TiNbAs (Pnma, No. 62) was studied in r²SCAN, where its n(As 4p) per atom summed over filled states equals 3.7 and its arsenic 4p band centre (filled states only, Fermi level at zero) equals -4.67 eV.